Calculated properties

PBE0-D3(BJ)/SMD//B3LYP-D4 gives In-O bond breaking by H2O2(aq), without O-O scission, in In2O3 modeled as an InCl2(H2O)-OIn(OH)2(H2O) cluster (3 further explicit waters, etchant at 1 mol/L, a path on which the metal first binds the new group) (remark: this method missed its lab check; includes the metal's uptake of water; the metal may hold too few waters; forms with a further bridge, which can be much lower, were left out) a relative Gibbs energy of the pre-reactive complex (25 °C, separated reactants as zero) of -30.9 kJ mol⁻¹, a ΔG of TS1 for In-O bond formation at 25 °C with respect to the separate reactants of -13.1 kJ mol⁻¹, a Gibbs free energy of the first intermediate (bond intact, new non-water ligand on the metal) relative to the separated reactants at 25 °C of -27.9 kJ mol⁻¹, a Gibbs energy of the 2nd intermediate with respect to the infinitely separated reactants at 25 °C (bond retained, new group other than water coordinated to the metal) of -24.1 kJ mol⁻¹, a relative Gibbs energy of TS3 (In-O scission, 25 °C, separated reactants = 0) of 3.4 kJ mol⁻¹ and a Gibbs free energy of the product complex relative to the separated reactants at 25 °C of -13.0 kJ mol⁻¹. r2SCAN+rVV10 gives the reaction La-O + HBr → La-Br + H-O of one molecule with one La-O bond in La2O3 in the amorphous state (at one 2.48 Å bond picked as typical, with the attacked La bonded to 7 O, and the leaving O to 4 La at angles of 93°, 98° and 103° to the bond) (remark: a learned potential made the glass; other bonds change too; the molecule falls apart with no barrier; the attacked bond doesn't fully break; includes a lasting rearrangement of the glass) a ZPE correction to the reaction energy (from the gas-phase molecule and pristine glass) of 0.16 eV. TASK predicts that Au_Si near the interface of HfO2/SiO2 on Si-strained Si0.75Ge0.25(001) (3.0 Å into the Si0.75Ge0.25 from interface 1, the upper (001) face of Si0.75Ge0.25 against SiO2) (remark: one site in one model; shallow levels aren't counted) has a stable charge state at the VBM of Si0.75Ge0.25 of 0.00 e and a stable charge state at the CBM of Si0.75Ge0.25 of -1 e. PBEsol predicts that chlorine substituting for aluminum at the coincidence interface of Al3Sc(111) with N-terminated wurtzite-type AlN(000-1) (one solute atom per 1.16 nm², matched at 4:13 surface cells, rotated by 13.9°, AlN strained by 3.2% and 3.2%) (remark: the same calculation in r2SCAN missed its lab check; an idealized interface, with no sites tried inside the AlN; the conductor would break within itself first; the fracture surfaces are metastable) has a Δ(2γ_int) per solute atom in the Rice-Wang model, solute on the Al3Sc fracture surface (negative = embrittling) of -2.07 eV. HSE06 ΔSCF gives a Si atom (bonded to 1 H at 1.79 Å and 4 C at 1.90 to 1.95 Å; bonded to the added H; 5.8 Å into the 4H-SiC from the interface at the Si face (0001) of 4H-SiC) at interstitial H (charge -1; 5.2 Å into the 4H-SiC from the interface at the Si face (0001) of 4H-SiC) in a stack of Al2O3/4H-SiC(0001) stack (remark: atoms' shifts narrowly missed their lab check; one small model of the interface; the frozen core made Si's shifts 12% too large in test molecules) an EB(Si 2p, with defect) − EB(Si 2p, same atom without defect) of -0.52 eV. r2SCAN predicts that the recoil ejection of InF from the surface of a-InGaZnO4, initially bare, with O swapped for 2 F at 7.7 nm⁻² (kick along the outward normal to the group InF as a whole with ligands that it shared with its neighbours, which has 2 In-O, 3 In-F and 1 F-Zn bonds to the surface and whose In lies 1.78 Å below the highest atom, 1.16 nm² cell at 0 K) (remark: a learned potential made the glass) has a mean Bader charge on the bonded F neighbors before the kick of -0.75 e, a mean Bader charge on the bonded O neighbors before the kick of -1.25 e and a mean Bader charge on the bonded Zn neighbors before the kick of 1.40 e. r2SCAN+rVV10//rev-vdW-DF2 gives CoCl2(ads) → CoCl(ads) + Cl(ads) on CoSi2(111) (Si termination, I precoverage 6.3 nm⁻²) (1.12 nm² cell) (remark: the same calculation in rev-vdW-DF2 missed its lab check on clean surfaces' barriers; the layer rearranges into a lower form than its reference; the layer has a lower arrangement that the search missed; the saddle has no imaginary mode on a rigid slab; counts from the reactant's rearranged layer; the top may be too high, as its layer is in a higher form than the reactant's) a barrier height from the adsorbed reactant to the transition state of 1.00 eV. r2SCAN-D4//rev-vdW-DF2 predicts that solid Os(C6H8)(C6H6) (C6H8 has SMILES C1=CCCC=C1) (molecular crystal, space group P212121, 4 formula units per primitive cell, hypothetical packing copied from the Ru analogue) (remark: the same calculation in rev-vdW-DF2 missed its lab check on differences between like compounds) has a ΔH_subl at T = 298 K of 88.1 kJ mol⁻¹. rev-vdW-DF2//r2SCAN+rVV10 gives the etch step (*O)3Si(OH) + HF(g) + NH3(g) → (*O)2SiF(OH) + *OH + NH3(g) (HF breaking the Si-O back bond, with NH3 as the proton's relay) on amorphous SiO2 terminated by -OSi(CH₃)₃ at 2.1 nm⁻² and -OH at 2.1 nm⁻² (at the Si that starts bonded to O at 1.60, O at 1.61, O at 1.62 and O at 1.65 Å, whose 1.61 Å bond breaks, 1.45 nm² cell) (remark: not checked against measurements; a proton is already shared or passed in the adsorbed state; one patch of a glass that a learned potential made; one site of one small amorphous model) a ΔE_ads of the co-adsorbed reactant pair (negative if favorable) of -1.43 eV. ωB97M-V/SMD//B3LYP-D4 gives intermediate II of the aqueous-phase hydrolysis of Si–Ge in Si(OH)3–Ge(GeH3)3 (SiGe cluster) (3 further explicit waters, in pure water, associative path; at this point: with the bond broken and a new group on the center) an IAO partial charge of the central Si of 1.97 e and an IAO partial charge of the leaving germanium atom of -0.46 e. RPBE//r2SCAN+rVV10 gives a neutral Ga atom on In's site in clean (110) surface of InSb (1.80 nm² cell) (remark: r2SCAN+rVV10 missed its lab check) an E(top layer) − E(layer 6) of 0.07 eV, a segregation energy from the sixth atomic layer to the second atomic layer, negative if favourable of 0.03 eV, a segregation energy from the sixth atomic layer to the third atomic layer, negative if favourable of -0.02 eV and a ΔE(6→4), negative when favorable of 0.01 eV. G0W0@ωB97X-D3(BJ)//ωB97X-D3(BJ) gives gaseous IrO2(OH)2 (name: dihydroxodioxoiridium) (remark: not checked against measurements) a binding energy of occupied level 13, counted from the highest, with levels of like energy grouped of 16.5 eV, a binding energy of occupied level 14, counted from the highest, with levels of like energy grouped of 16.7 eV, a binding energy of occupied level 15, counted from the highest, with levels of like energy grouped of 17.5 eV, a binding energy of occupied level 16, counted from the highest, with levels of like energy grouped of 18.9 eV, a binding energy of occupied level 17, counted from the highest, with levels of like energy grouped of 29.5 eV and a binding energy of occupied level 18, counted from the highest, with levels of like energy grouped of 30.3 eV. binary-encounter-Bethe (BEB) theory on G0W0 levels//ωB97X-D3(BJ) predicts that gaseous SnClBr (name: bromochlorotin) (remark: not checked against measurements) has an incident electron energy at maximum ionization cross section of 58 eV. PBEsol ΔSCF on r2SCAN+rVV10 geometries gives an O atom (in C5MoO5; bonded to C and Mo) of reacted Mo(CO)6 (split into C5MoO5 (on Pd) and CO (on Pd)) on bare Pd(111) (coverage 0.95 per nm²) (remark: its lab check passed, but had no case like this; other products may be lower) an O 1s core-level binding energy relative to EF (calibrated against one experimental peak) of 531.23 eV. harmonic transition-state theory on rev-vdW-DF2 gives elimination of one N(CH3)2 ligand from surface-bound Mo((CH3)3CN)2(N(CH3)2)2, leaving Mo((CH3)3CN)2(N(CH3)2)* and N(CH3)2* on Mo(321) with a 5.4 Si/nm² precoverage (1.67 nm² cell) (remark: this method missed its lab check on clean surfaces' barriers; may be too fast, as any rise to the separated fragments isn't counted) a log10 of the forward rate coefficient in s⁻¹ at 200 °C of 12.4, a log10 of the forward rate coefficient in s⁻¹ at 300 °C of 12.5, a log10 of the forward rate coefficient in s⁻¹ at 400 °C of 12.6 and a log10 of the reaction probability per gas-surface collision at 300 °C of 0.0. HSE06 on r2SCAN geometries gives an O atom (bonded to 1 In and 3 Zn at 1.93 to 2.27 Å) in amorphous In-Zn oxide (In:Zn = 2:1) (defect-free, quenched sample 8) (remark: such values missed their lab check; a learned potential made the glass; the sign means little, as η is near 1) a nuclear quadrupole coupling constant C_Q of ¹⁷O of 1.97 MHz.